First-principles data

Fe<sub>1.5</sub>V<sub>1.5</sub>Se<sub>4</sub> (C2/m, no. 12), substitutionally disordered alloy by DFT-r2SCAN => mixing enthalpy 26.0 meV/atom, interaction parameter of mixing Ω<sub>mix</sub> 0.243 eV per shared site, density ρ 5.87 g/cc, departure of the cell volume from Vegard's law (positive if larger) -4.1 %